Calculated properties

Compound, System, Theory, Remark, Segregation energy ΔE_seg from a bulk Mo substitutional site (negative if bound) [eV]
Rh-doped Σ7 (321)[-111] symmetric tilt grain boundary in bcc Mo, "Mo substitutional site, 2.3 Å off the boundary plane, 1 solute/0.93 nm²", r2SCAN meta-GGA, this method missed its lab check, -0.30